DFT results

Task: estimate the r²SCAN result for TaWCo9Cu in R3m.
Answer: E_form 0.10 eV per atom